α-Si3N4, Au_Si center, 6c Wyckoff site, 4 N neighbors, mean distance 1.74 Å by r2SCAN meta-GGA (remark: this charge state isn't settled) → gold Bader net charge at a total defect charge of +1 1.12 e, gold Bader net charge at a total defect charge of -1 0.75 e
cubic Y2O3, Au_Y center, 24d site, 6-fold O coordination, mean distance 2.28 Å by r2SCAN meta-GGA → gold Bader net charge at a total defect charge of +2 1.60 e, gold Bader net charge at a total defect charge of 0 1.13 e, gold Bader net charge at a total defect charge of -2 0.30 e
2H-WSe2 (P63/mmc), interstitial Au by r²SCAN+rVV10 → gold Bader net charge at a total defect charge of +1 0.04 e, gold Bader net charge at a total defect charge of 0 0.05 e, gold Bader net charge at a total defect charge of -1 -0.10 e
zinc-blende Ge0.5Si0.5, Au_i center by r2SCAN meta-GGA → gold Bader net charge at a total defect charge of +1 -0.72 e, gold Bader net charge at a total defect charge of 0 -0.76 e
Hf1 O2 (No. 29), Au_i center by r2SCAN meta-GGA → gold Bader net charge at a total defect charge of +4 1.22 e, gold Bader net charge at a total defect charge of +3 1.02 e, gold Bader net charge at a total defect charge of +1 0.36 e, gold Bader net charge at a total defect charge of -1 -0.51 e
ordered Hf0.5Zr0.5O2 (No. 4), Au_Zr center, chemically ordered alloy by r2SCAN meta-GGA → gold Bader net charge at a total defect charge of +1 1.66 e, gold Bader net charge at a total defect charge of 0 1.41 e, gold Bader net charge at a total defect charge of -1 1.22 e, gold Bader net charge at a total defect charge of -2 0.93 e, gold Bader net charge at a total defect charge of -3 0.45 e